Simulation summary

Ba4Au3Sn [Pmm2] | r²SCAN | wavelength (dip in reflectance): 400 nm | reflectance (dip in reflectance): 27 %
ZrAs2Se [#99] | r2SCAN+rVV10 | wavelength (dip in reflectance): 540 nm | reflectance (dip in reflectance): 42 %
Ru4NbZr5 [#123] | r²SCAN | wavelength (dip in reflectance): 400 nm | reflectance (dip in reflectance): 50 %
Tl2Ra3O6 [I4/mmm] | r²SCAN | wavelength (dip in reflectance): 440 nm | reflectance (dip in reflectance): 15 %
Sn2Zn2ScY [#194] | r²SCAN | wavelength (dip in reflectance): 410 nm | reflectance (dip in reflectance): 45 %
Zn3RuSc2 [#194] | r²SCAN | wavelength (dip in reflectance): 740 nm | reflectance (dip in reflectance): 54 %
Ac2GeTe [R-3m] | r2SCAN+rVV10 | wavelength (dip in reflectance): 580 nm | reflectance (dip in reflectance): 26 %
AcFePH [P4/nmm] | r²SCAN | wavelength (dip in reflectance): 440 nm | reflectance (dip in reflectance): 33 %
LaPdPtAl [P-6m2] | r²SCAN | wavelength (dip in reflectance): 500 nm | reflectance (dip in reflectance): 35 %
Zn8Ir4La [#139] | r²SCAN | wavelength (dip in reflectance): 510 nm | reflectance (dip in reflectance): 40 %
Pd2MgSb [#225] | r²SCAN | wavelength (dip in reflectance): 720 nm | reflectance (dip in reflectance): 30 %
Sc5P3 [#193] | r²SCAN | wavelength (dip in reflectance): 500 nm | reflectance (dip in reflectance): 31 %
Zn2AuPt [#123] | r²SCAN | wavelength (dip in reflectance): 480 nm | reflectance (dip in reflectance): 46 %
In3AgMg12 [#123] | r²SCAN | wavelength (dip in reflectance): 510 nm | reflectance (dip in reflectance): 80 %
Ni2Ca2Ge3 [#63] | r²SCAN | wavelength (dip in reflectance): 480 nm | reflectance (dip in reflectance): 39 %
Sr2RhSi [R3m] | r2SCAN+rVV10 | wavelength (dip in reflectance): 510 nm | reflectance (dip in reflectance): 41 %
Au6CuMg [#123] | r²SCAN | wavelength (dip in reflectance): 510 nm | reflectance (dip in reflectance): 44 %
In2Yb [#194] | r²SCAN | wavelength (dip in reflectance): 420 nm | reflectance (dip in reflectance): 60 %
Pd5MgLa2 [#107] | r²SCAN | wavelength (dip in reflectance): 390 nm | reflectance (dip in reflectance): 41 %
La3Ni2Pt2Ge4 [Immm] | r²SCAN | wavelength (dip in reflectance): 540 nm | reflectance (dip in reflectance): 37 %
Y7S8 [#225] | r²SCAN | wavelength (dip in reflectance): 450 nm | reflectance (dip in reflectance): 3 %
AgRhMg6 [#139] | r²SCAN | wavelength (dip in reflectance): 570 nm | reflectance (dip in reflectance): 66 %
ZnBa3Te2O9 [#164] | r²SCAN | wavelength (dip in reflectance): 490 nm | reflectance (dip in reflectance): 9 %
Zn3Pd4Zr [#166] | r²SCAN | wavelength (dip in reflectance): 580 nm | reflectance (dip in reflectance): 46 %